Calculated properties

HSE06 ΔSCF on r2SCAN+rVV10 geometries run on dehydrated amorphous SiO2 with strained, exposed Si sites and 1.4 free OH/nm², C atom (in C2H6N; bonded to 3 H and N; one of 2 alike) of reacted Ta(NMe2)5 (split into C8H24N4Ta (on O) and C2H6N (on Si)), coverage 0.69 per nm² (remark: its lab check passed, but had no case like this; one small patch, and a learned potential made the glass; the surface is metastable, as it has a lower form; other products may be lower) finished: C 1s core ionization energy (relative to the vacuum level of the surface with no adsorbate, calibrated using one experimental peak) = 291.61 eV
PBE0-D3(BJ)//ωB97X-D3(BJ) run on dissociative electron ionisation of an isolated C2HF5 molecule giving neutral CHF2CF2, F⁺ and 2 outgoing electrons, parent molecule: pentafluoroethane finished: reaction threshold energy from thermochemistry at 0 K = 22.64 eV